Computed values

Calculations on Ni4BaO8 [P-3m1] with r2SCAN+U yield a compression modulus of 94 GPa.

Calculations on CuNaSi [Pnma] with DFT-r2SCAN yield a compression modulus of 68 GPa.